Calculated properties

| crystal | symmetry | method | unscreened plasma energy of free electrons [eV] | least unscreened plasma energy over polarisations [eV] | lowest plasmon [eV] | plasmonic quality −ε1/ε2 at 633 nm | sunlight absorbed by an opaque piece [%] | daylight through a 10 nm film [%] |
|---|---|---|---|---|---|---|---|---|
| CaLa5Au6 | Immm | r2SCAN | 4.09 | 3.88 | 10.60 | 0.48 | 37 | 40 |